Simulation summary

tetragonal LiAg$_{3}$ (I4/mmm) was studied in PBEsol+SOC, where its near-Fermi-level density of states (DOS, window half-width ≈ 0.4 eV) equals 0.278 states/eV per atom.
monoclinic ordered GaP$_{0.8}$As$_{0.2}$ (Cm) was studied in PBE+D3 (remark: doubtful: it includes the strain energy of another functional's geometry), where its E$_{f}$ equals -0.4 eV/atom.
A neutral P-on-Ga antisite in GaAlP2 (I-42d) (32-atom cell) was studied in PBEsol, where its average nearest-neighbor outward relaxation at the defect site equals -0.007 angstrom and its largest displacement magnitude among host-lattice atoms equals 0.049 angstrom.
Within PBE, tetragonal HfZrGeSiO$_{8}$ (I$\bar{4}$) is found to have a Debye temperature Θ$_{D}$ from the average sound velocity of 560.3 K.